formula & symmetry & system & theory & remark & result \\
\hline
NiPd4 & I4/m & (310) surface & r²SCAN & - & γ_surf 1.8 J m-2 \\
GaKSe2 & C2/c, monoclinic & (10-1)-oriented surface & r2SCAN+rVV10 & - & γ_surf 0.5 J m-2 \\
ZnMnO2 & R-3m & ion: H, by: interstitial, directions: 1 & r2SCAN+U (on a learned potential's structures, which DFT didn't relax again where its forces were small, with any size correction from that potential's own relaxations) & - & migration energy Em of H_i along the easiest route 0.37 eV \\
Cu3Mg2Ge & P63/mmc, hexagonal & (10-13)-oriented surface & r²SCAN & - & γ_surf 1.2 J m-2 \\
Al17PdCo21Te2 & P3m1, trigonal & - & r²SCAN & the magnetic order is undecided & largest atom-resolved magnetic moment 2.21 μ_B; μ_0M_s 0.25 T; magnitude of the spin polarization at the Fermi level 25 %; E(lowest non-FM order) − E(FM) 0.0 meV per magnetic atom \\
Si9O4N6 & Cm & - & r²SCAN & - & formation enthalpy -1.6 eV atom⁻¹ \\
GdSi62P & R3m & - & r²SCAN & - & atomic volume 20 Å³/atom \\
GeSiO4 & P21, monoclinic & - & r²SCAN & - & atomic volume 14 Å³/atom \\
AlMg2TlTe4 & I-42m, tetragonal & - & r2SCAN+rVV10 & - & density ρ 5.05 g/cm³; E_hull (compound itself excluded from the hull) 94 meV/atom; cohesive energy of the solid 3.16 eV atom⁻¹ \\
AgCsSiTe3 & Cmcm, orthorhombic & - & G₀W₀@r2SCAN (with r2SCAN's spin-orbit coupling added) & - & calculated lowest direct G₀W₀ quasiparticle gap including SOC 2.17 eV; smallest vertical gap minus band gap by single-shot GW including spin-orbit effects 0.09 eV \\
ZnCu2SiTe4 & Pmn21, orthorhombic & - & r2SCAN+rVV10 & - & total magnetic moment per atom 0.0 μ_B/atom \\
Al4MgSiAs6 & I-42d, tetragonal & - & r²SCAN & - & density ρ 3.67 g/cm³; E_hull (compound itself excluded from the hull) 20 meV/atom; cohesive energy of the solid 3.70 eV atom⁻¹ \\
FeBAs & Cmcm & - & r²SCAN & - & modulus of rigidity 22 GPa; elastic modulus 55 GPa \\
CaBiO2Cl & P21/m & - & r2SCAN+rVV10 & - & modulus of rigidity 19 GPa; elastic modulus 49 GPa \\
Sc5Hf5C2N8 & R-3m & - & r²SCAN & - & modulus of rigidity 187 GPa; elastic modulus 444 GPa \\
Fe7Mn2Si3 & P21/m, monoclinic & (101)-oriented surface & RPBE & on (101), next to Fe, Mn and Si & DFT-RPBE energy of side-by-side N2 dissociation products -0.75 eV \\
Sn5Ir5Os3Ta8Li3Ge3 & Pmm2, orthorhombic & (001)-oriented surface & r²SCAN & may be polar & γ_surf 2.5 J m-2 \\
Tl11Nb8Se16 & R3m & - & r2SCAN+rVV10 & - & density ρ 8.18 g/cm³; E_hull (compound itself excluded from the hull) 41 meV/atom; cohesive energy of the solid 4.28 eV atom⁻¹; N(EF) 0.27 per eV per atom \\
Si2TeO7 & Pa-3, cubic & - & r²SCAN & - & compression modulus 97 GPa \\
Au2Rh3Zr & P-3m1, trigonal & - & r²SCAN & - & density ρ 13.74 g/cm³; E_hull (compound itself excluded from the hull) 29 meV/atom; cohesive energy of the solid 5.27 eV atom⁻¹; N(EF) 0.53 per eV per atom \\
VAl5Hg2Rb8Te16 & P-42m, tetragonal & - & r2SCAN+rVV10 & - & modulus of rigidity 13 GPa; elastic modulus 33 GPa \\
Zn3Be12Cu8Zr2Sc4 & C2/m, monoclinic & (10-1)-oriented surface & r²SCAN & - & γ_surf 2.0 J m-2 \\
In2Rh3Ti & Cmmm, orthorhombic & - & r²SCAN & - & total magnetic moment per atom 0.0 μ_B/atom \\
SnMg2SiP4 & I-4, tetragonal & (110)-oriented surface & HSE06, as a correction to r2SCAN+rVV10 & - & HSE06 depth of the valence band maximum below the vacuum level 5.96 eV; E_vac − EC (HSE06) 3.64 eV \\